{"compound": "Y4S3O4", "space_group": "Amm2", "method": "LDA", "remark": "doubtful: it includes the strain energy of another functional's geometry", "formation energy per atom [eV atom⁻¹]": -3.22}
{"compound": "V2ReS6", "space_group": "Cm", "system": "-1.5% uniaxial strain along [010]", "method": "HSE06+D3(BJ)", "density of states within about 0.2 eV of the Fermi energy [states/eV per atom]": 0.320}
{"compound": "Ca4Mg2As2BiSb", "space_group": "Cm", "method": "LDA", "directional harmonic mean hole mass ⟨1/mh*⟩⁻¹ [m0]": 0.364}
{"compound": "Ba6AlPbSb", "space_group": "P-6", "method": "PET-OMat-S (machine-learned potential)", "bulk modulus K [GPa]": 20}
{"compound": "Ga3AlPAs3", "space_group": "P3m1", "system": "+2% biaxial strain in the (10-10) plane", "method": "GFN1-xTB (tight binding)", "V/N [Å³ per atom]": 23.6}
{"compound": "CsSbN2", "space_group": "Fd-3m", "system": "at 1 GPa", "method": "r²SCAN", "computed band gap [eV]": 0.58}
{"compound": "TiCo4Pt", "space_group": "F-43m", "system": "-0.5% biaxial strain in the (111) plane", "method": "r2SCAN+rVV10", "remark": "doubtful", "V/N [Å³ per atom]": 12.1}
{"compound": "Ir2In5", "space_group": "C2/c", "method": "PBEsol", "density of states within about 0.4 eV of the Fermi energy [states/eV per atom]": 0.304, "modulus of rigidity (Hill average) [GPa]": 30.21, "Young's modulus (Voigt–Reuss–Hill average) [GPa]": 82.83, "Voigt-Reuss-Hill Poisson ratio ν_VRH": 0.371, "speed of sound (longitudinal, polycrystalline) [km s⁻¹]": 3.620, "speed of sound (shear waves, polycrystal) [km s⁻¹]": 1.640}
{"compound": "Na5AuAs2", "space_group": "R-3m", "method": "evGW0@PBEsol", "computed direct gap Eg,dir [eV]": 1.603}
{"compound": "Ir7GeSi6", "space_group": "P4/mmm", "method": "r²SCAN", "computed band gap [eV]": 0.00}
{"compound": "LaCrCl2F4", "space_group": "I4/mmm", "system": "+2% biaxial strain in the (001) plane", "method": "HSE06", "max. atomic spin moment ms [μB]": 2.602}
{"compound": "Pb5HgSSe5", "space_group": "R3", "method": "AM05", "computed direct gap Eg,dir [eV]": 1.218}
{"compound": "LaVMnP2", "space_group": "I-4m2", "system": "on the lattice of SrVMnP2", "method": "rVV10", "remark": "doubtful", "computed band gap [eV]": 0.00}
{"compound": "Pb2Cd3S3Se2", "space_group": "R3m", "method": "HSE06", "computed direct gap Eg,dir [eV]": 1.811}
{"compound": "Zn4Pd2GaAl", "space_group": "P-6m2", "method": "r²SCAN", "V/N [Å³ per atom]": 15.4}
{"compound": "ZrTi2WC4", "space_group": "C2/m", "method": "SOGGA11", "formation energy per atom [eV atom⁻¹]": -0.91}